With r2SCAN, we obtain for Ru2PrGe2 [I4/mmm, #139] a V/N of 18.5 Å³ per atom.

With r²SCAN+rVV10, we obtain for P42/mnm MgF2(110) on Fm-3m Mg2Si(110) a work of separation per unit area of 1.02 J m⁻², a closest atomic contact across the interface of 2.22 Å and a potential step due to the interface dipole of 0.173 eV.

With r²SCAN+rVV10, we obtain for TiN(100) deposited on Ba2ZrO4(001) (remark: this method failed a lab check: work of separation) a work of separation per unit area of 0.952 J m⁻².

With r²SCAN+rVV10, we obtain for P63/mmc Re(0001) on Fm-3m Al(111), fit 2 a work of separation per unit area of 4.60 J m⁻², a closest atomic contact across the interface of 2.65 Å and a V_CPD of 0.807 eV.

Calculations on the orthorhombic BaTiO3(010)/Ba2In2O5(100) interface with r²SCAN+rVV10 with HSE06 band edges yield an Ev(BaTiO3) - Ev(Ba2In2O5) of -1.78 eV and an Ec(BaTiO3) - Ec(Ba2In2O5) of -0.443 eV.

With r2SCAN, we obtain for AlTi6Ge [P-6m2, #187] (partner: Ru(0001), face: (0 0 1)) a r²SCAN adhesion energy per unit area on ruthenium (0001) of 5.43 J m⁻².

Calculations on Fm-3m NdN(100) on I-42d CuBSe2(110) with r²SCAN+rVV10 with HSE06 band edges (remark: 4f levels left out) yield an Ev(NdN) - Ev(CuBSe2) of 1.14 eV and an Ec(NdN) - Ec(CuBSe2) of -0.708 eV.

Calculations on P-3m1 AgScSe2(10-14) on Fd-3m Si(100), fit 3 with r²SCAN+rVV10 yield a closest atomic contact across the interface of 2.42 Å.

With r²SCAN+rVV10, we obtain for AlInN2(010) [wurtzite (10-10)] deposited on YScO3(110) a work of separation per unit area of 1.67 J m⁻², a closest atomic contact across the interface of 2.11 Å and a potential step due to the interface dipole of 0.499 eV.

With r²SCAN+rVV10 with HSE06 band edges, we obtain for the SrSe(100)/Ca4Al6O13(100) interface an Ev(SrSe) - Ev(Ca4Al6O13) of 2.28 eV and an Ec(SrSe) - Ec(Ca4Al6O13) of -0.377 eV.

With r²SCAN+rVV10, we obtain for NbO(100) deposited on Al(100) a work of separation per unit area of 2.95 J m⁻², a closest atomic contact across the interface of 2.71 Å and a V_CPD of -1.01 eV.

Calculations on W3Co on top of a-HfSiO4 with r2SCAN (remark: a learned potential made the glass; this method failed a lab check: effective work function on HfO₂) yield an effective workfunction Φ_eff of 4.24 eV.

With r²SCAN+rVV10 with HSE06 band edges, we obtain for an AlB2(10-11) contact to BaAgSb(11-20) (remark: this method failed a lab check: a barrier's change between two metals on one substrate) an n-type barrier height of 0.0486 eV and a p-type barrier height of 0.306 eV.

With r²SCAN+rVV10, we obtain for Pd7Se2(10-1) deposited on WC(10-10) a work of separation per unit area of 3.12 J m⁻², a closest atomic contact across the interface of 1.93 Å and a V_CPD of -0.628 eV.

With r²SCAN+rVV10, we obtain for V2B3(010) deposited on Ba3TiS5(001) a closest atomic contact across the interface of 2.41 Å and a potential step due to the interface dipole of 0.492 eV.

With r2SCAN, we obtain for Ni4YSi [Cmmm, #65] a V/N of 13.3 Å³ per atom.